First-principles data

At the r2SCAN level, substitutional P on the Si site (PSi) in cobalt monosilicide (CoSi) [#198] shows a relaxation volume V$_{rel}$ calculated with a supercell of 216 lattice sites of -0.6 Å^3, a nearest defect atom–Co distance of 2.25 Å and a Bader net charge of the phosphorus atom forming the defect of -0.39 e.
At the PBEsol on HSE06 geometries level, an O monovacancy complexed with substitutional C on the O site (VO–CO) in monoclinic zirconia [#14] (charge -1, spin 1/2, on the O site with 4 Zr at a mean 2.21 Å and the O site with 3 Zr at a mean 2.09 Å, about C1 symmetry, nucleus: Zr with 6 O at 2.04 to 2.28 Å, with the most spin) (remark: not checked against measurements) shows a quadrupolar coupling constant of ⁹¹Zr of -51.4 MHz.
At the HSE06 on r²SCAN geometries level, a Zn atom (bonded to 5 O; 3.70 Å from the defect) at an O vacancy holding one H (charge -1; as H on metal; the missing O was bonded to 1 In and 2 Zn; nearest metals Zn at 1.6 Å, Zn at 1.9 Å, In at 2.0 Å, Zn at 3.0 Å and Zn at 3.1 Å) in amorphous In-Ga-Zn-O (In:Ga:Zn = 1:1:2) (remark: such values missed their lab check; a learned potential made the glass; it may ionize in a larger cell; metals trap two of the electrons, and in HSE06 such forms are almost never as stable as charge +1) shows a ⁶⁷Zn NQCC (C_Q) of -34.3 MHz.
At the PBEsol level, random substitution of copper by aluminum in CuAl [#12] (6% of Cu sites, equivalent to 3.0 per 100 total lattice sites) shows a minimum Cu–Cu nearest-neighbor distance of 2.50 Å, a smallest separation between any copper atom and its nearest aluminum neighbour of 2.34 Å and a minimum Al–Al nearest-neighbor distance of 2.52 Å.
According to PBEsol, the Al-rich antiphase boundary on (1 0 1) with displacement vector 1/2[1 -1 0] in L12 Al3Li (remark: not checked against measurements) has an antiphase boundary (APB) energy in equilibrium with elemental Al of 0.123 J/m^2.
According to rev-vdW-DF2, Cu(111) with adsorbed CH$_2$C(O)CO has a d(C_ads–Cu_surf), shortest of 1.98 Å, a d(O_ads–Cu_surf), shortest of 2.02 Å, a d(C–H) in the adsorbate of 1.09 Å, a length of the longest C-C bond within the adsorbed species of 1.55 Å and a longest intra-adsorbate C-O bond length of 1.28 Å.
According to one-shot HSE06 on r²SCAN+rVV10 orbitals and geometries, a vacuum-separated HfO$_2$ (011) slab containing 8 cation planes and constructed from the non-centrosymmetric orthorhombic structure (space group Pca2_1) (polar axis: c, adsorbed H$_2$O: 4 per face, cell area: 37 Å²) (remark: this method missed its lab check; some molecules are loosely bound and turn easily; sensitive to the arrangement of H; the k-mesh can miss a band edge) has a bulk-based ionization potential (IP) of the positive polar face of 6.33 eV and an ionisation energy I from bulk E$_v$ at the surface with negative bound charge of 7.65 eV.
According to PBE0-D3(BJ)//ωB97X-D3(BJ), the gas-phase dissociation SiCpMe → SiCp + CH3 (remark: not checked against measurements) has a BDE(0 K) of 2.84 eV.
According to r²SCAN + T-matrix and Boltzmann transport, substitutional Mo on the Ga site (MoGa) in wurtzite gallium nitride [#186] (charge state +1, 2 unpaired electrons, free-carrier scattering neglected, defect concentration 1 × 10²⁰ cm⁻³) (remark: this method missed its lab check on dopants that give free carriers; the defect's scattering is probably a little low; leaves out scattering by the defect's spin or reorientation) has a mean defect-induced phonon scattering rate at 1 THz of 0.064 ns⁻¹, a mean defect-induced phonon scattering rate at 1.5 THz of 0.38 ns⁻¹, a mean defect-induced phonon scattering rate at 2 THz of 1.6 ns⁻¹, a mean defect-induced phonon scattering rate at 3 THz of 44 ns⁻¹, a mean defect-induced phonon scattering rate at 4 THz of 69 ns⁻¹ and a mean defect-induced phonon scattering rate at 6 THz of 30 ns⁻¹.
According to optB88-vdW//rev-vdW-DF2, the Langmuir–Hinshelwood step MoCl$_4$* + Zn* → MoCl$_3$* + ZnCl* on the (110) surface of Mo precovered with 14.3 Zn per nm² (1.12 nm² surface supercell) (remark: the same calculation in rev-vdW-DF2 missed its lab check on clean surfaces' barriers; the clean surface's value is doubtful) has a coverage-induced shift of the transition-state energy from its clean-surface value, both relative to the gas phase of 3.96 eV.
At the HSE06 on r²SCAN geometries level, an O atom (bonded to 1 Ga and 2 Zn; 3.31 Å from the defect) at an O vacancy (charge +2; the missing O was bonded to 1 Ga and 2 Zn; nearest metals Ga at 2.0 Å, Ga at 3.0 Å, Zn at 3.0 Å, Zn at 3.0 Å and Ga at 3.1 Å) in amorphous InGaZnO$_4$ cooled from the melt at 270 K/ps (remark: such values missed their lab check; a learned potential made the glass; includes a lasting rearrangement of the glass) shows a ¹⁷O quadrupole coupling C_Q (eQV_zz/h) of 5.98 MHz.
At the CCSD(T)//ωB97X-D3(BJ) level, the reaction GeCl$_2$(C$_2$H$_4$)(g) + e⁻ → GeCl$_2$⁻(g) + C$_2$H$_4$⁺(g) + e⁻ (remark: not checked against measurements) shows a thermochemical threshold E$_{th}$(0 K) of 9.25 eV.
According to LAK on r²SCAN geometries, an O atom (bonded to 3 Zn; 1.88 Å from the defect) at interstitial H (charge -1; as a hydroxyl; nearest metals Zn at 2.6 Å, Zn at 2.6 Å, Zn at 2.6 Å, Zn at 2.7 Å and Zn at 2.7 Å) in amorphous Ga-Zn mixed oxide with a molar Ga-to-Zn ratio of 2:1 (remark: such values missed their lab check; a learned potential made the glass; metals trap two of the electrons, and in HSE06 such forms are almost never as stable as charge +1; includes a lasting rearrangement of the glass) has a ¹⁷O quadrupole coupling C_Q (eQV_zz/h) of 2.01 MHz.
According to PBEsol ΔSCF on r²SCAN geometries, the O self-interstitial ($\mathrm{O_{i}}$) in beta-gallium oxide [#12] (charge 0, on the O site with 3 Ga at 1.84 to 1.94 Å, atom: O with 1 O at 1.45 Å and 1 Ga at 1.91 Å, part of the defect) (remark: such values missed their lab check) has an O 1s core-level binding energy shift relative to the average over O sites in the perfect crystal of 0.97 eV.
According to HSE06 ΔSCF on r²SCAN geometries, an In atom (with a share of the trapped electrons; neighbours O at 2.10, 2.17, 2.19 and 2.23 Å; nearest metal In at 2.88 Å; 3.65 Å from the defect) at interstitial H (charge -1; as a hydroxyl; nearest metals Zn at 2.3 Å, Zn at 2.3 Å, Zn at 2.4 Å, Zn at 2.5 Å and Zn at 2.7 Å) in amorphous In-Zn mixed oxide with a molar In-to-Zn ratio of 1:3 (remark: not checked against measurements; a learned potential made the glass; it may ionize in a larger cell; metals trap two of the electrons, and in HSE06 such forms are almost never as stable as charge +1; includes a lasting rearrangement of the glass; without the cell's charged background, about 0.2 eV higher per unit of positive charge) has an In 3d core-level shift (CLS) from the mean In binding energy in the pristine film of -0.43 eV.
According to r²SCAN+rVV10, a vacuum-separated Hf$_{0.5}$Zr$_{0.5}$O$_2$ (001) slab containing 6 cation planes and constructed from the non-centrosymmetric orthorhombic structure (space group Pca2_1) (P ∥ c, alternating Hf/Zr planes, 1×2 cell, 3 adsorbed F⁻ (+ face) and 3 O → F (− face) per 53 Å²) (remark: not checked against measurements; it may have no barrier to the lower form; only metastable; the k-mesh can miss a band edge) has an IE (positive polar face) of 7.43 eV, an IE of the P⁻ face of 7.58 eV, an electron affinity of the positive polar surface of 3.13 eV, an E$_{ea}$ (negatively polarised face) of 3.28 eV and a theoretical band gap (counting any surface states) of 4.30 eV.